DFT results

We ran r2SCAN+rVV10 on the Sb2Te(0001)/CuInTe2(110) interface (remark: this method failed a lab check: work of separation) and found that its interfacial work of separation is 0.23 J m-2. When the RuSb2(101)/NaH(100) interface is calculated with r2SCAN+rVV10, the interfacial work of separation is 0.86 J m-2, the shortest distance across the interface is 1.69 Å and the interfacial dipole energy is 2.59 eV. We ran r2SCAN+rVV10 on the NdHg(100)/Bi2Al4O9(010) interface (remark: this method failed a lab check: work of separation) and found that its interfacial work of separation is 3.30 J m-2. When the InGaP2(112) [zincblende (110)]/SrNb2O6(010) interface is calculated with r2SCAN+rVV10, the interfacial work of separation is 0.56 J m-2, the shortest distance across the interface is 2.01 Å and the interfacial dipole energy is 1.04 eV.